First-principles data

Crystal & Symmetry & System & Theory & Remark & Result & observed \\
\hline
BCCoSc & Pmm2 & superlattice period 3 + 3 & rVV10 & - & density of states within about 0.4 eV of the Fermi energy 0.579 states/eV per atom & - \\
Cu2LaPt & R3m & - & OFR2 & - & calculated band-gap energy 0.0 eV & - \\
Au2InSn & P-6m2 & 1 + 1 superlattice & MS0 & - & formation energy -0.3 eV/atom & - \\
Ba2Ir3Pt & R-3m & - & SevenNet-0 (machine-learned potential) & - & elastic constant C44 41.29 GPa; max. Γ phonon freq. (computed cell) 144.1 cm⁻¹; polycrystalline Poisson's ratio ν (Hill average) 0.359; polycrystalline longitudinal sound velocity 3.656 km/s; transverse sound velocity vt of the polycrystalline aggregate 1.714 km/s; ΘD (elastic) 208.2 K & - \\
ZrTiAl6 & P4/nmm & 2 + 2 superlattice & LDA & - & ΘD (elastic) 631.2 K & - \\
AuCdSc2 & P4/mmm & - & r2SCAN+SOC & - & density of states within about 0.4 eV of the Fermi energy 0.754 states/eV per atom & - \\
MnS2 & P-3m1 & - & r2SCAN+SOC & - & highest spin magnetic moment among all atomic sites 3.162 μB; largest orbital moment magnitude on any atom 0.001 μB & MnS2 (pyrite, Pa-3): ordered moment = 5 μB (for Mn) \\
BaMgNSrZn & Pmmm & superlattice period 3 + 3 & r2SCAN & - & Sr–neighbour distance averaged over the 2 closest atoms 2.733 Å & - \\
TiAu5 & Cmmm & - & PET-OMat-S (machine-learned potential) & - & VRH shear modulus G 24.69 GPa; Young's modulus (Voigt–Reuss–Hill average) 69.70 GPa; max. Γ phonon freq. (computed cell) 189.6 cm⁻¹; polycrystalline Poisson's ratio ν (Hill average) 0.411; polycrystalline longitudinal sound velocity 3.184 km/s; transverse sound velocity vt of the polycrystalline aggregate 1.235 km/s & - \\
IrRh3 & I4/mmm & - & PET-MAD-S 1.6 (machine-learned potential) & - & atomic volume 14 Å3/atom & - \\
ordered CaPdAlSi0.5Ge0.5 & Pm & superlattice period 1 + 1 & PBEsol & - & calculated band-gap energy 0.0 eV & - \\
Pu2Ir3Rh3B4 & P6/mmm & 1 + 1 superlattice & r2SCAN & doubtful: differences from other cells or methods may come from unequal k-meshes, smearings or other settings & magnetization M 0.9 Bohr magnetons per atom & - \\
Ru3Ta2Ti2W & P4/mmm & superlattice period 4 + 4 & HSE06 & - & calculated band-gap energy 0.0 eV & - \\
Co4Fe2SiZn & P4/mmm & superlattice period 1 + 1 & MACE-MPA-0 (machine-learned potential) & - & formation energy -0.2 eV/atom & - \\
Fe2LaScW2 & Pmna & superlattice period 2 + 2 & v2-sregTM & - & density of states within about 0.4 eV of the Fermi energy 0.968 states/eV per atom; spin polarization P close to the Fermi level -5.66 %; highest spin magnetic moment among all atomic sites 0.943 μB & - \\
GaIrSi & P2/c & superlattice period 2 + 2 & r2SCAN & - & Ga–neighbour distance averaged over the 5 closest atoms 2.647 Å; Si–neighbour distance averaged over the 5 closest atoms 2.455 Å & - \\